First-principles data

We ran HSE06-D3(BJ) on r2SCAN+rVV10 geometries on a bilayer of GaSe-type Ga2SSe (S-Ga-Ga-Se from the bottom) on GaS midway between AbbA BaaB and AbbA CbbC stacking (stacking notation starts at the bottom, capitals mark anions, common in-plane lattice imposed on the layers) (remark: not checked against measurements) and found that its electrostatic potential step (vacuum above minus below) is 212.1 mV. When an O atom (bonded to 1 In and 2 Ga; 2.73 Å from the defect) at interstitial H (charge -1; as H on metal; nearest metals Zn at 1.6 Å, Ga at 1.8 Å, Ga at 2.6 Å, Ga at 3.2 Å and In at 3.2 Å) in amorphous oxide with a metal composition of In:Ga:Zn = 1:2:1 is calculated with r2SCAN (remark: such values missed their lab check; a learned potential made the glass; usually not the lowest form at this charge; includes a lasting rearrangement of the glass), the quadrupole coupling C_Q of ¹⁷O is 4.70 MHz and the field-gradient asymmetry η is 0.34. We ran harmonic transition-state theory on RPBE//rev-vdW-DF2 on the reaction CN* → C* + N* on Al/Co-terminated CoAl(110) precovered with 4.4 N per nm² (simulation cell of 0.91 nm² in the surface plane) (remark: the surface itself rearranges) and found that its log10 of the forward rate constant in s⁻¹ (200 °C) is -8.4, its log10 of the forward rate constant in s⁻¹ (300 °C) is -4.7 and its log10 of the forward rate constant in s⁻¹ (400 °C) is -2.0. We ran HSE06 on oxygen-vacancy–fluorine complex near the interface of an amorphous HfO2 film on amorphous SiO2 (at a depth of 0.8 Å in amorphous SiO2 from interface 1) (remark: one site in one model) and found that its net spin moment (charge state +1) is 0.00 μB, its length of the F atom's shortest bond, to Si (charge state +1) is 1.619 Å and its intrinsic atomic orbital (IAO) charge of the F atom (charge state +1) is -0.50 e.